Task: estimate the RPBE result for the oxygen monovacancy in the near-interface region of nitrogen-incorporated SiO2 on the 4H-SiC polar faces (2.1 Å into the amorphous SiO2 from interface 1, the Si face, (0001), of 4H-SiC against nitrided SiO2, total charge 0, reaction: Si-Si + H2O → Si-OH + H-Si) (remark: one path at one site in one model; not checked against measurements).
Answer: forward energy barrier 0.78 eV, barrier height for the reverse reaction 2.27 eV and reaction energy -1.49 eV

Q: What does HISS give for an O vacancy near the interface of HfO2/SiO2 on Si(110) (0.1 Å into the amorphous HfO2 from interface 2, the first interface of SiO2 with HfO2, total charge +1, reaction: H in the O vacancy → the vacancy + H on a nearby anion) (remark: one path at one site in one model; an end point may not be fully relaxed; not checked against measurements)?
A: The forward energy barrier is 3.83 eV, the barrier height for the reverse reaction is 1.28 eV and the reaction energy is 2.55 eV.

Task: estimate the r²SCAN+rVV10 result for an As dangling bond (backed by two Ga) near the interface of Al2O3 on As-terminated GaAs(001) (0.7 Å into the GaAs from interface 1, the upper As-terminated (001) face of GaAs against Al2O3, total charge 0, reaction: among the atoms of As-H + HF, a step that breaks As-H and F-H and forms As-As and H-H) (remark: one path at one site in one model; a more direct path may be much lower; the start was held apart, and is no minimum; a doubtful saddle; no saddle lies above both ends; not checked against measurements).
Answer: forward energy barrier 0.00 eV

Q: What does LC-ωPBE give for a near-interface Si dangling bond with three Si back-bonds at HfO2/Si(001) (0.6 Å into the Si from interface 1, the upper (001) face of Si against HfO2, total charge 0, reaction: Si• + HCl → Si-Cl + H) (remark: one path at one site in one model; the bonds that change differ from those named; the released atom ends up bonded, not free; not checked against measurements)?
A: The forward energy barrier is 0.12 eV, the barrier height for the reverse reaction is 1.75 eV and the reaction energy is -1.63 eV.

Task: estimate the r2SCAN result for a gallium dangling bond back-bonded to three nitrogen atoms near the interface of SiO2 on polar Al0.25Ga0.75N faces (0.6 Å into the Al0.25Ga0.75N from interface 1, the metal face, (0001), of Al0.25Ga0.75N against SiO2, total charge 0, reaction: among the atoms of Ga-H + H2O, a step that breaks Ga-H and O-H and forms Ga-O and H-H) (remark: one path at one site in one model; a more direct path may be much lower; not checked against measurements).
Answer: forward energy barrier 1.04 eV and barrier height for the reverse reaction 0.06 eV

Q: What does r²SCAN+rVV10 give for a Si dangling bond (backed by three Si, a centre of the Pb family) near the interface of SiO2 on Si(001) (0.9 Å into the Si from interface 1, total charge 0, reaction: Si-H + H2O → Si-OH + H2) (remark: one path at one site in one model; the reactants have a lower arrangement; not checked against measurements)?
A: The forward energy barrier is 1.28 eV and the reaction energy is -0.68 eV.